inverse spinel MgGa2O4 (space group Imma) was studied in r2SCAN, where its highest hole effective mass in any crystal direction equals 16.33 mₑ, its energy separation to the next band at the valence band maximum equals 0.15 eV, its smallest splitting between the lowest and next conduction bands near the conduction band minimum equals 2.60 eV and its minimum energy spacing between the highest and second-highest valence bands near the band edge equals 0.07 eV.

cubic MnTlF₃ (space group Pm-3m) was studied in r2SCAN, where its highest hole effective mass in any crystal direction equals 9.19 mₑ, its energy separation to the next band at the valence band maximum equals 0.00 eV, its smallest splitting between the lowest and next conduction bands near the conduction band minimum equals 1.17 eV and its minimum energy spacing between the highest and second-highest valence bands near the band edge equals 0.00 eV.

Within r²SCAN+rVV10, rhombohedral Mg₅SiSb₂ (space group R-3m) is found to have a highest hole effective mass in any crystal direction of 1.12 mₑ, an energy separation to the next band at the valence band maximum of 0.25 eV, a smallest splitting between the lowest and next conduction bands near the conduction band minimum of 0.08 eV, a minimum energy spacing between the highest and second-highest valence bands near the band edge of 0.16 eV and an n-type Nv*K* of 9.9.

HfGeTe4 (space group Cmc21) was studied in r²SCAN+rVV10, where its highest hole effective mass in any crystal direction equals 0.88 mₑ, its energy separation to the next band at the valence band maximum equals 0.30 eV, its smallest splitting between the lowest and next conduction bands near the conduction band minimum equals 0.00 eV, its minimum energy spacing between the highest and second-highest valence bands near the band edge equals 0.20 eV and its avg. intralayer hole eff. mass equals 0.44 mₑ.

Within r2SCAN, orthorhombic ZrIBr (space group Pnma) is found to have a highest hole effective mass in any crystal direction of 1.27 mₑ, an energy separation to the next band at the valence band maximum of 0.39 eV, a smallest splitting between the lowest and next conduction bands near the conduction band minimum of 0.00 eV, a minimum energy spacing between the highest and second-highest valence bands near the band edge of 0.13 eV, a larger of mean me* and mean mh* at the r²SCAN level of 1.08 mₑ and a r2SCAN contrast between electron and hole directions of 14.8.

Mn3GeTe4 (space group R-3m) was studied in r²SCAN+rVV10, where its highest hole effective mass in any crystal direction equals 0.43 mₑ, its energy separation to the next band at the valence band maximum equals 0.35 eV, its smallest splitting between the lowest and next conduction bands near the conduction band minimum equals 0.05 eV and its minimum energy spacing between the highest and second-highest valence bands near the band edge equals 0.09 eV.

NiSnS2Br2 (space group R-3m) was studied in r²SCAN+rVV10 (remark: or more), where its highest hole effective mass in any crystal direction equals 50 mₑ.

trigonal Cd₂BaAs₂ (space group P-3m1) was studied in r2SCAN, where its highest hole effective mass in any crystal direction equals 1.02 mₑ, its DOS effective mass md* for holes equals 0.45 mₑ, its energy separation to the next band at the valence band maximum equals 0.21 eV, its minimum energy spacing between the highest and second-highest valence bands near the band edge equals 0.11 eV, its contrast between electron and hole directions equals 59.4 and its mean effective mass m* of the heavier charge carrier equals 0.25 mₑ.

orthorhombic Au₃LiS₂ (space group Cccm) was studied in r²SCAN+rVV10, where its highest hole effective mass in any crystal direction equals 2.90 mₑ, its energy separation to the next band at the valence band maximum equals 0.82 eV, its smallest splitting between the lowest and next conduction bands near the conduction band minimum equals 0.56 eV and its minimum energy spacing between the highest and second-highest valence bands near the band edge equals 0.53 eV.

cubic InBr (space group Fm-3m) was studied in r²SCAN+rVV10, where its highest hole effective mass in any crystal direction equals 0.29 mₑ, its energy separation to the next band at the valence band maximum equals 2.90 eV, its smallest splitting between the lowest and next conduction bands near the conduction band minimum equals 2.00 eV, its minimum energy spacing between the highest and second-highest valence bands near the band edge equals 2.80 eV and its mean effective mass m* of the heavier charge carrier equals 0.29 mₑ.

cubic Rb₂SeCl₆ (space group Fm-3m) was studied in r²SCAN+rVV10, where its highest hole effective mass in any crystal direction equals 2.27 mₑ, its energy separation to the next band at the valence band maximum equals 0.75 eV, its smallest splitting between the lowest and next conduction bands near the conduction band minimum equals 1.00 eV, its minimum energy spacing between the highest and second-highest valence bands near the band edge equals 0.33 eV, its absolute CBM offset between spin channels equals 0.00 eV and its splitting between the spin-up and spin-down valence band maxima equals 0.00 eV.

Within r²SCAN+rVV10, cubic AgCs₂AsBr₆ (space group Fm-3m) is found to have a highest hole effective mass in any crystal direction of 0.37 mₑ, an energy separation to the next band at the valence band maximum of 0.87 eV, a smallest splitting between the lowest and next conduction bands near the conduction band minimum of 2.30 eV and a minimum energy spacing between the highest and second-highest valence bands near the band edge of 0.77 eV.